Computed values

La3 N11 Si6 (space group P4bm, No. 100), (101) surface / r²SCAN / surface energy 2.01 J/m²
alpha-Si$_3$N$_4$, (10$\bar{1}$0) surface / r²SCAN (remark: may be polar) / surface energy 2.86 J/m² [experiment: Si3N4 (phase not stated): mean surface energy 1.8 J/m² (clean powder surface)]
sodium protactinium oxide NaPaO$_3$ (space group P4/nmm, No. 129), (102) surface / r²SCAN+rVV10 / surface energy 0.73 J/m²
silver titanium oxide AgTi$_2$O$_5$ (space group Cmcm, No. 63), (010) surface / r²SCAN / surface energy 0.55 J/m²
gallium aluminum nitride GaAl$_2$N$_3$ (space group Cmc2$_1$, No. 36), (100) surface / r²SCAN / surface energy 2.25 J/m²
CaPt2In7 (space group I4/mmm), (116) surface / r²SCAN / surface energy 0.81 J/m²
barium copper telluride BaCu$_2$Te$_2$ (space group I4/mmm, No. 139), (001) surface / r²SCAN / surface energy 0.46 J/m²
magnesium rhenium nitride MgRe$_2$N$_4$ (space group Pbcn, No. 60), (201) surface / r²SCAN / surface energy 2.13 J/m²
MgPt$_2$Al$_2$ intermetallic (space group I4/mmm, No. 139), (110) surface / PBEsol / surface energy 1.14 J/m²
hafnium gold nitride Hf$_2$Au$_2$N (space group P$\bar{3}$m1, No. 164), (0001) surface / r²SCAN / surface energy 1.01 J/m²
mercury zinc selenide Hg$_3$ZnSe$_4$ (space group I$\bar{4}$2m, No. 121), (101) surface / r²SCAN+rVV10 / surface energy 0.41 J/m²
Na3SeS2 (space group P-62m), (11-22) surface / r²SCAN+rVV10 / surface energy 0.41 J/m²
Ge3 Mo2 Si1 (space group P4mm, No. 99), (001) surface / r²SCAN / surface energy 1.46 J/m²
MgCdIn2I6 (space group P21/m), (10-2) surface / r²SCAN+rVV10 / surface energy 0.18 J/m²
Be2 Ga1 N4 P1 (space group Pc, No. 7), (210) surface / r²SCAN / surface energy 2.13 J/m²
Li4ZnTeO6 (space group Fdd2), (103) surface / r²SCAN / surface energy 1.01 J/m²
Ta7N9 (space group C2/m), (10-1) surface / r²SCAN / surface energy 1.44 J/m²
As4 S4 (space group C2/c, No. 15), (102) surface / r²SCAN+rVV10 / surface energy 0.19 J/m²
silver indium zirconium fluoride AgInZrF$_8$ (space group P$\bar{1}$, No. 2), (01$\bar{2}$) surface / r²SCAN / surface energy 0.49 J/m²
gold molybdenum nitride AuMoN$_2$ (space group P6$_3$/mmc, No. 194), (11$\bar{2}$0) surface / PBEsol / surface energy 1.95 J/m²
B2 C4 Mn23 (space group Imm2, No. 44), (110) surface / r²SCAN / surface energy 1.72 J/m²
As4 S6 (space group Fd$\bar{3}$m, No. 227), (210) surface / r²SCAN+rVV10 / surface energy 0.09 J/m²
CdSb2 (space group I4122), (211) surface / r²SCAN+rVV10 / surface energy 0.49 J/m²
Ba5 Nb2 O11 (space group C2/c, No. 15), (111) surface / r²SCAN / surface energy 0.83 J/m²